Calculated properties

## ferroelectric orthorhombic hafnium oxide, nitrogen-on-oxygen substitution neighboring a strontium-on-hafnium substitution, minimum-energy configuration at every charge state
DD-r2SCAN results
remark: not checked against measurements
relaxation volume (charge +1, Fermi level at the valence band top): 17.9 Å³
relaxation volume (charge +1, Fermi level at the conduction band bottom): 19.7 Å³
slope of the formation energy with tensile biaxial strain in the (001) plane (charge +1, Fermi level at the valence band top): -403 meV/%
slope of the formation energy with tensile strain under uniaxial stress along [100] (charge +1, Fermi level at the valence band top): -56 meV/%

## zinc blende gallium arsenide (F-43m), silicon-on-gallium substitution neighboring a zinc-on-gallium substitution, minimum-energy configuration at every charge state
DFT-HSE06 results
relaxation volume (charge 0): -4.3 Å³
slope of the formation energy with tensile biaxial strain in the (001) plane (charge 0, minimum over orientations): 19 meV/%
slope of the formation energy with tensile biaxial strain in the (001) plane (charge 0, maximum over orientations): 24 meV/%
slope of the formation energy with tensile strain under uniaxial stress along [110] (charge 0, minimum over orientations): 9 meV/%
slope of the formation energy with tensile strain under uniaxial stress along [110] (charge 0, maximum over orientations): 12 meV/%

## 4H-SiC (P63mc), As on Si's site next to interstitial C, in its lowest form at each charge
DD-r2SCAN results
remark: the spin is unsure; the pair may not be bound; not checked against measurements
relaxation volume (charge +1, Fermi level at the valence band top): 15.1 Å³
relaxation volume (charge +1, Fermi level at the conduction band bottom): 15.6 Å³
slope of the formation energy with tensile biaxial strain in the (001) plane (charge +1, Fermi level at the valence band top): -459 meV/%
slope of the formation energy with tensile strain under uniaxial stress along [100] (charge +1, Fermi level at the valence band top, minimum over orientations): -236 meV/%
slope of the formation energy with tensile strain under uniaxial stress along [100] (charge +1, Fermi level at the valence band top, maximum over orientations): -79 meV/%

## wurtzite GaN (P63mc), Li on Ga's site next to Mg on Ga's site, in its lowest form at each charge
DD-r2SCAN results
remark: not checked against measurements
relaxation volume (charge -1, Fermi level at the valence band top): 6.3 Å³
relaxation volume (charge -1, Fermi level at the conduction band bottom): 0.2 Å³
slope of the formation energy with tensile biaxial strain in the (001) plane (charge -1, Fermi level at the valence band top): -136 meV/%
slope of the formation energy with tensile strain under uniaxial stress along [100] (charge -1, Fermi level at the valence band top, minimum over orientations): -67 meV/%
slope of the formation energy with tensile strain under uniaxial stress along [100] (charge -1, Fermi level at the valence band top, maximum over orientations): -36 meV/%

## theta-alumina, silicon-on-aluminum substitution neighboring a silicon-on-aluminum substitution, minimum-energy configuration at every charge state
DFT-HSE06 results
remark: not checked against measurements
relaxation volume (charge -2, Fermi level at the valence band top): 15.6 Å³
relaxation volume (charge -2, Fermi level at the conduction band bottom): 1.1 Å³
slope of the formation energy with tensile biaxial strain in the (001) plane (charge -2, Fermi level at the valence band top): -175 meV/%
slope of the formation energy with tensile strain under uniaxial stress along [100] (charge -2, Fermi level at the valence band top): -67 meV/%